DFT results

Calculations on monoclinic LaNbO4 (space group P2/c, #13) with DFT (r2SCAN) yield an absolute value of the nuclear quadrupole coupling constant of niobium of 84.8 MHz and a highest-frequency Nb NQR line of 14.1 MHz.

Calculations on rhombohedral LiGe3SbTe5 (space group R3m, #160) with r2SCAN+rVV10 yield an absolute value of the nuclear quadrupole coupling constant of antimony of 42.7 MHz and a highest-frequency Sb NQR line of 12.8 MHz.